{"formula": "rhombohedral Ga₂ZrI₆", "sg": "#148", "xc": "r²SCAN+rVV10", "mean onsite force constant of the gallium atoms [N/m]": 28, "mean onsite force constant of the zirconium atoms [N/m]": 137, "mean onsite force constant of the iodine atoms [N/m]": 53}
{"formula": "triclinic trivanadium pentoxide", "sg": "#2", "xc": "r²SCAN+U", "mean onsite force constant of the vanadium atoms [N/m]": 320, "mean onsite force constant of the oxygen atoms [N/m]": 207}
{"formula": "hexagonal AcHS", "sg": "#194", "xc": "DFT-r2SCAN", "mean onsite force constant of the actinium atoms [N/m]": 145, "mean onsite force constant of the hydrogen atoms [N/m]": 54, "mean onsite force constant of the sulfur atoms [N/m]": 84}
{"formula": "tetragonal Hg₂CdZnS₄", "sg": "#121", "xc": "DFT-r2SCAN", "mean onsite force constant of the mercury atoms [N/m]": 68, "mean onsite force constant of the cadmium atoms [N/m]": 91, "mean onsite force constant of the zinc atoms [N/m]": 100, "mean onsite force constant of the sulfur atoms [N/m]": 124}
{"formula": "Fe2O(PO4)", "sg": "C2/c", "xc": "r²SCAN+U", "mean onsite force constant of the iron atoms [N/m]": 183, "mean onsite force constant of the phosphorus atoms [N/m]": 997, "mean onsite force constant of the oxygen atoms [N/m]": 309}
{"formula": "orthorhombic GdMn₂O₅", "sg": "#55", "xc": "r²SCAN+U", "mean onsite force constant of the gadolinium atoms [N/m]": 210, "mean onsite force constant of the manganese atoms [N/m]": 400, "mean onsite force constant of the oxygen atoms [N/m]": 217}
{"formula": "Cu2GaAlS4", "sg": "I-4", "xc": "DFT-r2SCAN", "mean onsite force constant of the copper atoms [N/m]": 64, "mean onsite force constant of the gallium atoms [N/m]": 179, "mean onsite force constant of the aluminum atoms [N/m]": 201, "mean onsite force constant of the sulfur atoms [N/m]": 172}
{"formula": "rhombohedral BaZn(SeO₄)₂", "sg": "#148", "xc": "DFT-r2SCAN", "mean onsite force constant of the barium atoms [N/m]": 65, "mean onsite force constant of the zinc atoms [N/m]": 124, "mean onsite force constant of the selenium atoms [N/m]": 938, "mean onsite force constant of the oxygen atoms [N/m]": 258}
{"formula": "orthorhombic LuVO₃", "sg": "#62", "xc": "r²SCAN+U", "mean onsite force constant of the lutetium atoms [N/m]": 227, "mean onsite force constant of the vanadium atoms [N/m]": 338, "mean onsite force constant of the oxygen atoms [N/m]": 205}
{"formula": "A-site-ordered perovskite LaCu₃Ru₄O₁₂", "xc": "DFT-r2SCAN", "mean onsite force constant of the lanthanum atoms [N/m]": 151, "mean onsite force constant of the copper atoms [N/m]": 238, "mean onsite force constant of the ruthenium atoms [N/m]": 386, "mean onsite force constant of the oxygen atoms [N/m]": 188}
{"formula": "In2TeO6", "sg": "P321", "xc": "DFT-r2SCAN", "mean onsite force constant of the indium atoms [N/m]": 253, "mean onsite force constant of the tellurium atoms [N/m]": 745, "mean onsite force constant of the oxygen atoms [N/m]": 237}
{"formula": "LiCaGaF6", "sg": "P-31c", "xc": "DFT-r2SCAN", "mean onsite force constant of the lithium atoms [N/m]": 59, "mean onsite force constant of the calcium atoms [N/m]": 142, "mean onsite force constant of the gallium atoms [N/m]": 389, "mean onsite force constant of the fluorine atoms [N/m]": 123}
{"formula": "SrAl2Se4", "sg": "Cccm", "xc": "r²SCAN+rVV10", "mean onsite force constant of the strontium atoms [N/m]": 55, "mean onsite force constant of the aluminum atoms [N/m]": 178, "mean onsite force constant of the selenium atoms [N/m]": 125}
{"formula": "Sr2PbZrO6", "sg": "P21/c", "xc": "DFT-r2SCAN", "mean onsite force constant of the strontium atoms [N/m]": 107, "mean onsite force constant of the lead atoms [N/m]": 353, "mean onsite force constant of the zirconium atoms [N/m]": 338, "mean onsite force constant of the oxygen atoms [N/m]": 152}
{"formula": "BaY2PtO5", "sg": "P4/mbm", "xc": "DFT-r2SCAN", "mean onsite force constant of the barium atoms [N/m]": 92, "mean onsite force constant of the yttrium atoms [N/m]": 210, "mean onsite force constant of the platinum atoms [N/m]": 446, "mean onsite force constant of the oxygen atoms [N/m]": 175}
{"formula": "orthorhombic strontium bismuth niobate", "sg": "#36", "xc": "DFT-r2SCAN", "mean onsite force constant of the strontium atoms [N/m]": 126, "mean onsite force constant of the bismuth atoms [N/m]": 185, "mean onsite force constant of the niobium atoms [N/m]": 483, "mean onsite force constant of the oxygen atoms [N/m]": 183}